DFT results

1. rhombohedral Sn3Si2Ge5 (R3m), arsenic at the germanium position (site 2 of 5), As doping level: 6.67%: PBEsol unit-cell edge length a 4.195 Å, cell length c 50.74 Å, ⟨d⟩ from the doped site to its 4 NNs 2.557 Å, change in cell volume per atom 0.619 %
2. Ca2AuAs (Immm), neutral As vacancy, under -3% of biaxial strain in the (110) plane (on the ordered crystal's own axes), 32-atom cell: PBE (remark: doubtful) total spin moment per cell 0.258 μ_B, largest atomic spin magnetic moment 0.005 μ_B